{"formula": "Rb4PbP2", "sg": "R-3m", "xc": "PBEsol+D3", "formation energy per atom [eV per atom]": -0.08}
{"formula": "AuInSc2O6", "sg": "P-1", "xc": "SOGGA11", "remark": "doubtful", "directional harmonic mean hole mass ⟨1/mh*⟩⁻¹ [m_0]": 3.478}
{"formula": "Zn4CaS5", "sg": "I-4m2", "xc": "LDA", "volume [Å3/atom]": 20.4}
{"formula": "RbGaGeBr6", "sg": "P312", "xc": "MS0", "conduction-band effective mass [m_0]": 1.00}